Calculations on Ba2ScTaS6 (R-3) with HSE06 yield a computed minimum direct band gap of 1.484 eV.

With PBE, we obtain for Hf2S2SeTe (Pm) a N(E) within ~0.4 eV of E_F of 0.331 states/eV per atom.

With r2SCAN, we obtain for a gallium-on-silicon substitution (Ga_Si) (next to 2 Ge and 2 Si) in SiGe (I-4m2) (substitution level 1/15) (remark: doubtful: it includes the strain energy of another functional's geometry) an energy of substitution of 0.45 eV.

Calculations on a (111) film of CaCl2 (thickness of about 8 Å, with substitution of the outermost Cl by I) with PBE+D3 yield an ionization potential of 7.08 eV.

Calculations on the (110) surface of CoNiGeSi (Pmm2) (6.7 Å film) with r2SCAN yield an average distance from each atom to its closest neighbor of 2.316 angstrom, a geometric slab thickness excluding atomic radii of 4.691 angstrom and a shortest interatomic distance of 2.204 angstrom.

With MACE-MPA-0 (machine-learned potential), we obtain for the neutral hafnium self-interstitial (Hf_i) in baddeleyite-type HfO2 (24-atom supercell, Hf-rich conditions) a formation enthalpy of 5.29 eV.

With LDA, we obtain for the (10-10) surface of ZrN (P63/mmc) (8.3 Å film) a WF of 3.61 eV. As measured, ZrN (Fm-3m) has a work function of 3.9 eV.

Calculations on an aluminum-on-silicon substitution (Al_Si) (next to 1 Pd, 3 Pt and 5 Ti) in Ti2PtPdSi2 (Pmn2_1) (substitution level 1/8) with PET-OMat-S+D3(BJ) (machine-learned potential) yield an energy of substitution of 0.78 eV.

With PBE, we obtain for the neutral gallium self-interstitial (Ga_i) in theta-CuGa2 (P4/mmm) (simulation box of 24 atoms) a N(E) within ~0.4 eV of E_F of 0.267 states/eV per atom.

Calculations on In3PAsSb (P3m1) with PBE (remark: doubtful: it includes the strain energy of another functional's geometry) yield a ΔH_f of -0.15 eV per atom.

With LDA, we obtain for the (10-11) surface of GeS2 (P3_221) (film thickness 8.0 Å) a conduction band minimum below the vacuum level of 5.74 eV.

Calculations on a silicon-on-aluminum substitution (Si_Al) in InGaAlAs3 (P3m1) (dopant: Si, 25%) with r²SCANh (remark: doubtful) yield a computed widest DOS gap near the Fermi level E_F of 0.694 eV, a net spin magnetisation per cell of 0.000 μB and a largest on-site spin moment of 0.000 μB.

With PBEsol, we obtain for Cu substituting for Co in B2 CoFe (Pm-3m) (1 in 16) a lattice constant a of 2.802 angstrom, a mean dopant–neighbour distance over the 8 closest atoms of 2.445 angstrom and a lattice volume change on a per-atom basis of 0.285 %.

With r2SCAN, we obtain for Pt3NiSi4 (P2_1/m) a lattice constant a of 5.480 angstrom, a unit cell dimension b of 3.533 angstrom, a length of lattice vector c of 11.81 angstrom, a ρ of 10.98 g/cc, an average distance from each atom to its closest neighbor of 2.363 angstrom and an angle between the a and c axes of the conventional cell of 90.22 deg.

Calculations on Ti3Cr2N5 (C2/m) with r2SCAN (remark: doubtful: it includes the strain energy of another functional's geometry) yield a ΔH_f of -1.47 eV per atom.

Calculations on the (100) surface of SnSiO4 (Pmn2_1) (film thickness 6.0 Å) with RPBE yield a conduction band minimum below the vacuum level of 6.00 eV.

Calculations on Ta3Nb3Ga4 (Amm2) with LDA (VWN) yield a N(E) within ~0.4 eV of E_F of 0.406 states/eV per atom.

Calculations on the (11-20) surface of Ga2Al3Sb5 (Cm) (4.3 Å film) with r2SCAN yield a conduction band minimum below the vacuum level of 3.67 eV.

With PBE, we obtain for Te substituting for Se in Pb2SSe (R-3m) (1 in 7) an energy of substitution of 0.48 eV.

With AM05, we obtain for the neutral sulfur self-interstitial (S_i) in Cd5S4Se (R3m) (30-atom supercell, referenced to the pure elements) (remark: doubtful: it includes the strain energy of another functional's geometry) a formation enthalpy of 1.51 eV.

Calculations on the (11-20) surface of LiGaS2 (R3m) (film thickness 3.6 Å) with HSE06@PBE yield a conduction band minimum below the vacuum level of 2.97 eV.

With MACE-MPA-0+D3(BJ) (machine-learned potential), we obtain for a sheet of WSTe (R3m) (2 layers) an energy of cleavage of 0.80 J m⁻².

Calculations on L10 AuAg (P4/mmm) with PET-OMat-S (machine-learned potential) yield a volume of 17.8 Å3/atom.

Calculations on the (100) surface of Ga2S2Te (I4_1md) (film thickness 14.5 Å) with HSE06@PBE yield an ionization potential of 5.82 eV.

With PBE, we obtain for SiSe2 (I-42d) a lattice constant a of 5.980 angstrom, a length of lattice vector c of 9.210 angstrom, a ρ of 3.752 g/cc, an average distance from each atom to its closest neighbor of 2.312 angstrom and a shortest interatomic distance of 2.312 angstrom. When SiSe2 (Ibam) is measured, the density is 3.65 g/cm³.

With PBE, we obtain for the (010) surface of Ge5STe4 (Cm) (film thickness 6.1 Å) a conduction band minimum below the vacuum level of 4.22 eV.

With PBEsol, we obtain for Y4BiSbS3 (P-6m2) a ρ of 5.375 g/cc, an average distance from each atom to its closest neighbor of 2.791 angstrom, a lattice constant a of 8.371 angstrom, a length of lattice vector c of 7.967 angstrom, an avg. distance from Sb to its 6 NNs of 3.132 angstrom and an avg. distance from Bi to its 6 NNs of 3.132 angstrom.

With PBEsol, we obtain for the (100) surface of InGaAl2N4 (I-4) (film thickness 6.8 Å) a surface formation energy of 2.65 J m⁻².

With LDA, we obtain for Cd2Al4Se7S (R3m) a volume of 21.7 Å3/atom.

Calculations on TiTaC2 (P4/mmm) with r2SCAN yield a lattice constant a of 3.122 angstrom and a length of lattice vector c of 4.390 angstrom.

Calculations on Bi4Se3Te3 (Cm) with r²SCAN+D3(BJ) yield a lattice constant a of 7.384 angstrom, a unit cell dimension b of 4.262 angstrom and a length of lattice vector c of 20.41 angstrom.

With MS2, we obtain for the (10-10) surface of wurtzite CdSe (film thickness 7.6 Å) a computed minimum direct band gap of 1.600 eV. In the lab, bulk CdSe (α, P63mc) shows a band gap of 1.74 eV (298 K).